crystal & symmetry & functional & bulk modulus K [GPa] \\
\hline
C$_{22}$H$_{25}$Br$_{2}$NO$_{2}$S$_{2}$Pb & P$\bar{1}$ & rVV10 & 10 \\